DFT results

Within r2SCAN+rVV10, R-3m CaGa2As2 (10-14) covered by P63/mmc Ti (0001) is found to have a shortest film–substrate distance of 2.52 Å and an interface dipole Δ of 1.28 eV. Within r2SCAN with hybrid band edges, a-Sc0.9Mg0.1O1.45 on an InP substrate (remark: a learned potential made the glass; this method failed its lab check) is found to have a conduction band offset (barrier for electrons) of 2.649 eV and a valence band offset (barrier for holes) of 1.986 eV. Fm-3m ThN(111) on R-3m Al4C3(0001) was studied in r2SCAN+rVV10 with HSE06 band edges (remark: this method failed a lab check: a barrier's change between two metals on one substrate), where its n-type barrier height equals 0.41 eV and its p-type barrier height equals 1.73 eV. a-Al2O3 with an InPt metal gate was studied in r2SCAN with HSE06 band edges (remark: a learned potential made the glass; doubtful), where its p-type barrier height equals 4.107 eV. Within r2SCAN+rVV10, Ir(111) on Ti-ended Ti5Si3(10−11) (Mn5Si3 structure) is found to have an equilibrium interface separation deq of 1.48 Å. an AlAs0.625P0.375/In0.3125Ga0.6875P heterostructure, coherently strained to (110)-oriented GaAs was studied in HSE06 with spin–orbit coupling, where its conduction band step from AlAs0.625P0.375 to In0.3125Ga0.6875P equals 0.198 eV, its valence band step from In0.3125Ga0.6875P to AlAs0.625P0.375 equals -0.260 eV, its calculated band gap Eg of AlAs0.625P0.375 equals 1.986 eV and its calculated band gap Eg of In0.3125Ga0.6875P equals 1.924 eV. Within r2SCAN+rVV10 with HSE06 band edges, 1L-MoSe2/1L-InSe is found to have a conduction band step from InSe to MoSe2 of 0.227 eV. Within r2SCAN with HSE06 band edges, largely disordered SrZr on amorphous Al2O3 with 2 O/nm² between them (remark: a learned potential made the glass; doubtful) is found to have a p-type barrier height of 5.289 eV. Cmc21 Si2N2O (110) covered by P63/mmc Zr (10-10) was studied in r2SCAN+rVV10, where its shortest film–substrate distance equals 2.13 Å and its interface dipole Δ equals -0.56 eV. Within r2SCAN+rVV10, P-31m CaSb2O6 (10-11) covered by P-6m2 WC (11-20) is found to have a shortest film–substrate distance of 1.93 Å and an interface dipole Δ of 0.29 eV. a-SiO2 with a Sr metal gate was studied in r2SCAN with HSE06 band edges (remark: a learned potential made the glass; doubtful), where its p-type barrier height equals 6.449 eV. Within r2SCAN+rVV10, I-42d ZnSiAs2 (101) covered by I-42d ZnGeAs2 (101), lattice match 2 is found to have a work of separation per unit interface area of 1.81 J/m2, a shortest cross-interface distance d_min of 2.35 Å and an interface dipole Δ of -0.01 eV.